* Mg3CuS4 in P-6m2: SevenNet-l3i5 (machine-learned potential) G_H 15.89 GPa, E_VRH 43.87 GPa, elastic constant C11 81.29 GPa, elastic constant C12 65.14 GPa, elastic constant C13 40.97 GPa, elastic constant C33 94.57 GPa
* gold diantimonide in Fm3̄m: PET-OMat-S (machine-learned potential) elastic constant C11 77.68 GPa, elastic constant C12 66.63 GPa, elastic constant C44 -1.49 GPa
* Ge2 Te5 V2 in P3̄m1, P3̄m1 ordering, 0% unlike pairs: r2SCAN+rVV10 highest spin moment of any atom 2.621 μB
* Sn2GeSiO8 in Pmmm: GGA-PBE CBM effective mass 0.20 m_0